Simulation summary

Compound & Symmetry & Theory & Result & lab value \\
\hline
rhombohedral AlGaO3 & R-3 & r2SCAN & C33 437.1 GPa; C44 110.1 GPa; Poisson's ratio νH in the Hill approximation 0.277; longitudinal acoustic velocity (polycrystalline average) 8.897 km s⁻¹; speed of sound (shear waves, polycrystal) 4.944 km s⁻¹; Debye temperature derived from elastic moduli 785.5 K & - \\
AgCuPS4 & I-4 & PBEsol & C33 52.61 GPa; C44 15.93 GPa; Poisson's ratio νH in the Hill approximation 0.368; longitudinal acoustic velocity (polycrystalline average) 3.985 km s⁻¹; speed of sound (shear waves, polycrystal) 1.819 km s⁻¹; Debye temperature derived from elastic moduli 221.8 K & - \\
tetragonal Ge2LaNbO8 & I-4m2 & PBEsol & C33 398.1 GPa; C44 50.27 GPa; Poisson's ratio νH in the Hill approximation 0.341; longitudinal acoustic velocity (polycrystalline average) 6.795 km s⁻¹; speed of sound (shear waves, polycrystal) 3.340 km s⁻¹; Debye temperature derived from elastic moduli 479.1 K & - \\
hexagonal HfN4TiZr2 & P-6m2 & PBEsol & C33 574.9 GPa; C44 113.9 GPa; Poisson's ratio νH in the Hill approximation 0.257; longitudinal acoustic velocity (polycrystalline average) 7.424 km s⁻¹; speed of sound (shear waves, polycrystal) 4.246 km s⁻¹; Debye temperature derived from elastic moduli 629.9 K & - \\
hexagonal AlCHfNb & P6_3mc & PBEsol & C33 274.4 GPa; C44 129.2 GPa; Poisson's ratio νH in the Hill approximation 0.217; longitudinal acoustic velocity (polycrystalline average) 6.151 km s⁻¹; speed of sound (shear waves, polycrystal) 3.699 km s⁻¹; Debye temperature derived from elastic moduli 491.9 K & - \\
LaMgSi & I41md & PBEsol & C33 119.7 GPa; C44 37.60 GPa; Poisson's ratio νH in the Hill approximation 0.247; longitudinal acoustic velocity (polycrystalline average) 5.090 km s⁻¹; speed of sound (shear waves, polycrystal) 2.950 km s⁻¹; Debye temperature derived from elastic moduli 334.8 K & - \\
trigonal PtS5Se5Ti4 & P3m1 & rVV10 & C33 39.51 GPa; C44 13.14 GPa; Poisson's ratio νH in the Hill approximation 0.251 & - \\
tetragonal CdGa2S4 (cadmium gallium sulfide) & P-42m & PBEsol & C33 63.02 GPa; C44 26.63 GPa; Poisson's ratio νH in the Hill approximation 0.292; longitudinal acoustic velocity (polycrystalline average) 4.403 km s⁻¹; speed of sound (shear waves, polycrystal) 2.385 km s⁻¹; Debye temperature derived from elastic moduli 282.1 K & CdGa2S4 (phase not stated): Debye temperature = 394 K (100 K, calorimetric, effective value from heat capacity at the stated temperature) \\